tetragonal CH4N2Se (space group No. 113) | HSE06+D3 | calculated bandgap energy 4.51 eV
tetragonal C1 Se2 (space group No. 136) | HSE06+D3 | electron effective mass m* 1.23 mₑ
tetragonal Ge (space group No. 96), (100)-plane biaxial strain: +3%, cell clamped out of plane | LDA | calculated lowest direct bandgap 0.198 eV
rhombohedral C3 N1 V6 (space group No. 146) | SCAN (remark: doubtful: it includes the strain energy of another functional's geometry) | ΔHf -0.72 eV per atom
SeO3 (space group P-421c), at 2 GPa | LAK (remark: doubtful) | reciprocal of the direction-averaged inverse hole effective mass 6.526 mₑ
tetragonal Au3 Li4 Sb1 (space group No. 139) | r²SCAN (remark: without LO-TO splitting) | ω_max(Γ) 372 1/cm
orthorhombic ordered ZrBr2.5Cl0.5 (space group No. 38) | HISS | calculated bandgap energy 1.29 eV
rhombohedral C8 Sc3 Ti5 (space group No. 166) | PET-OMat-S (machine-learned potential) | G_Hill 118.6 GPa | modulus of elasticity (Hill average) 297.5 GPa | stiffness matrix element C11 353.0 GPa | stiffness matrix element C12 125.9 GPa | stiffness matrix element C13 126.7 GPa | stiffness matrix element C33 351.3 GPa
orthorhombic Cr4 Mn1 W1 (space group No. 51) | r²SCAN | net magnetic moment μ 0.55 μ_B/atom
trigonal Au2 Ca3 Cd2 Sb4 (space group No. 164) | HSE (remark: doubtful: it includes the strain energy of another functional's geometry) | ΔHf -0.74 eV per atom
La3RuSn (space group Pm-3m), at 4 GPa | HSE | calculated bandgap energy 0.00 eV
PdAuAgSn2 (space group P3m1) | PET-OMat-S (machine-learned potential) | G_Hill 8.87 GPa | modulus of elasticity (Hill average) 25.66 GPa | stiffness matrix element C11 91.33 GPa | stiffness matrix element C12 81.09 GPa | stiffness matrix element C13 64.38 GPa | stiffness matrix element C33 119.3 GPa
tetragonal Ga1 Ni5 P1 (space group No. 123) | OFR2 | volume per atom 11.2 A^3/atom
tetragonal Ba1 Li2 Se4 Si1 (space group No. 121) | LDA | calculated bandgap energy 1.83 eV; vs expt.: band gap 2.47 eV (tetragonal)
tetragonal ordered Ta0.5Nb2.5W2Co (space group No. 107) | PET-OMat-S (machine-learned potential) (remark: without LO-TO splitting) | ω_max(Γ) 241 1/cm
tetragonal Al2 Ga2 N7 Sc3 (space group No. 107) | GGA-PBEsol | ΔHf -1.27 eV per atom
monoclinic Co1 In1 Ru4 (space group No. 6) | r²SCAN (remark: doubtful: it includes the strain energy of another functional's geometry) | ΔHf 0.25 eV per atom
Ti3Pd5 (space group P4/mmm), at 15 GPa | PET-OMat-S (machine-learned potential) | volume per atom 14.5 A^3/atom
Hg4CdSe2Te3 (space group R3m) | MACE-MPA-0 (machine-learned potential) | G_Hill 13.85 GPa | modulus of elasticity (Hill average) 36.97 GPa | stiffness matrix element C11 60.77 GPa | stiffness matrix element C12 28.29 GPa | stiffness matrix element C13 22.90 GPa | stiffness matrix element C33 64.52 GPa
tetragonal ordered Au3In0.5Al0.5 (space group No. 123), at the lattice parameters of Pt6InAl | GGA-PBEsol (remark: without LO-TO splitting) | ω_max(Γ) 267 1/cm
cubic pyrochlore Ca2Ta2O7, -1% isotropic strain within the (001) plane | PET-OMAD-S (machine-learned potential) | strain energy 2.344 meV/atom | average in-plane normal stress (+ tensile, − compressive) -2.962 GPa
tetragonal Ba2 Ca1 F6 (space group No. 139) | vdW-DF2 (remark: doubtful) | reciprocal of the direction-averaged inverse hole effective mass 7.468 mₑ
Sn3Si4Ge7 (space group R3m), R3m order with 29% unlike pairs | PET-OMat-S (machine-learned potential) | bulk modulus K 56 GPa
tetragonal Cd5 La1 Sr4 (space group No. 123) | optB88-vdW (remark: doubtful: it includes the strain energy of another functional's geometry) | ΔHf -0.40 eV per atom